Calculated properties

1. Cs2NaAmF6 (Fm-3m): r2SCAN meta-GGA m*_DOS (electrons) 11 m0, effective density of states in the conduction band at 300 K 9.2e+20 per cm³, gap to the next-higher conduction band in the same spin channel 2.56 eV, spin splitting between the conduction band edges 2.58 eV, effective hole mass for density of states calculations 34 m0, effective density of states in the valence band at 300 K 5e+21 per cm³
2. Al₆Sr₄PoO₁₂ (I4̄3m): r2SCAN meta-GGA me* 0.36 m0